Simulation summary

## GaMo4Se8 in F-43m, +0.5% biaxial strain in the (111) plane
PET-OMat-S (machine-learned potential) results
energy relative to the unstrained cell: 0.483 meV/atom
mean in-plane stress, positive in tension: 0.715 GPa

## orthorhombic tridymite (SiO2) in C2221, +1.5% uniaxial strain along [010]
Tersoff (force field) results
energy relative to the unstrained cell: 1.018 meV/atom
uniaxial stress, positive in tension: 1.417 GPa

## monoclinic CsHSO4, -2.4% uniaxial strain along [100]
GGA-PBEsol results
energy relative to the unstrained cell: 0.746 meV/atom
uniaxial stress, positive in tension: -0.543 GPa

## Mo2W5Ta in Pm, -2% biaxial strain in the (010) plane
MACE-MPA-0 (machine-learned potential) results
energy relative to the unstrained cell: 22.70 meV/atom
mean in-plane stress, positive in tension: -11.69 GPa

## GaBBi2 in P3m1, +1.6% biaxial strain in the (0001) plane
GGA-PBE results
remark: doubtful
energy relative to the unstrained cell: 3.852 meV/atom

## CoIr7Sc4 in C2/m, +2.4% uniaxial strain along [001]
GGA-PBE results
remark: doubtful: it includes the strain energy of another functional's geometry
energy relative to the unstrained cell: -0.046 meV/atom

## hexagonal Ge2Bi2Te5 in P-3m1, -0.5% biaxial strain in the (0001) plane
rev-vdW-DF2 results
energy relative to the unstrained cell: 0.385 meV/atom
mean in-plane stress, positive in tension: -0.366 GPa

## SnGa8GeO16 in P-1, -3% biaxial strain in the (010) plane, other dimensions held
MACE-MPA-0+D3(BJ) (machine-learned potential) results
energy relative to the unstrained cell: 26.71 meV/atom
mean in-plane stress, positive in tension: -13.27 GPa

## ordered Ga0.75Al0.25P in Cm, +3% biaxial strain in the (001) plane, other dimensions held
MACE-MPA-0 (machine-learned potential) results
energy relative to the unstrained cell: 22.27 meV/atom
mean in-plane stress, positive in tension: 5.353 GPa

## cubic Ag2O, +1.5% uniaxial strain along [110]
GGA-PBE results
energy relative to the unstrained cell: 0.060 meV/atom
uniaxial stress, positive in tension: -0.029 GPa

## GeSiO4 in Cmmm, +2% uniaxial strain along [001]
rigid-ion Morse (force field) results
energy relative to the unstrained cell: 4.347 meV/atom
uniaxial stress, positive in tension: 7.693 GPa

## VNiAs2 in Pmn21, +1.6% uniaxial strain along [100]
CHGNet 0.3.0 (machine-learned potential) results
remark: doubtful: it relaxed to a cell whose proportions differ from the given one's by over 8%
energy relative to the unstrained cell: 0.004 meV/atom
uniaxial stress, positive in tension: 0.227 GPa

## ordered Sn0.75Si0.25 in P-4m2, +0.8% uniaxial strain along [110]
PET-OMAD-S (machine-learned potential) results
energy relative to the unstrained cell: 0.246 meV/atom
uniaxial stress, positive in tension: 0.318 GPa

## rhombohedral TiBaO3, +0.8% biaxial strain in the (0001) plane
rigid-ion Morse (force field) results
remark: doubtful
energy relative to the unstrained cell: 1.880 meV/atom
mean in-plane stress, positive in tension: 2.907 GPa

## W2InCuO8 in C2/c, +1% biaxial strain in the (001) plane
PET-OMAD-S (machine-learned potential) results
energy relative to the unstrained cell: 1.035 meV/atom
mean in-plane stress, positive in tension: 1.482 GPa

## WMoTe4, sheet, +2% uniaxial strain along a shortest lattice vector, other dimensions held
MACE-MPA-0 (machine-learned potential) results
energy relative to the unstrained cell: 2.915 meV/atom
uniaxial stress, positive in tension: 1.247 N/m

## double perovskite NbYBa2O6, -0.75% biaxial strain in the (001) plane
GGA-PBE results
energy relative to the unstrained cell: 1.772 meV/atom
mean in-plane stress, positive in tension: -2.339 GPa

## Ga3PAs2 in P3m1, -0.75% biaxial strain in the (0001) plane
SevenNet-0 (machine-learned potential) results
energy relative to the unstrained cell: 0.933 meV/atom
mean in-plane stress, positive in tension: -0.886 GPa

## ordered Ta0.5Nb0.5P in Imm2, -0.5% uniaxial strain along [100]
MACE-MPA-0 (machine-learned potential) results
energy relative to the unstrained cell: 0.363 meV/atom
uniaxial stress, positive in tension: -1.511 GPa

## Sn2NiPtHf2 in R3m, +1.5% biaxial strain in the (0001) plane
MACE-MPA-0 (machine-learned potential) results
energy relative to the unstrained cell: 6.714 meV/atom
mean in-plane stress, positive in tension: 3.479 GPa

## ordered Cd0.5Hg0.5Se in P3m1, -1.2% uniaxial strain along [1-100]
PET-OMAD-S (machine-learned potential) results
energy relative to the unstrained cell: 0.445 meV/atom
uniaxial stress, positive in tension: -0.426 GPa

## ordered Ge0.25Si0.75 in P3m1, +1% biaxial strain in the (10-10) plane
DFT-LDA results
energy relative to the unstrained cell: 2.372 meV/atom
mean in-plane stress, positive in tension: 1.956 GPa

## Ir3TiO8 in Cmmm, -1% uniaxial strain along [001]
SevenNet-0 (machine-learned potential) results
energy relative to the unstrained cell: 0.621 meV/atom
uniaxial stress, positive in tension: -1.799 GPa

## TaSiC2 in P63mc, +1.8% shear strain between [1-100] and [11-20]
MACE-MPA-0 (machine-learned potential) results
energy relative to the unstrained cell: 0.952 meV/atom
shear stress: 1.354 GPa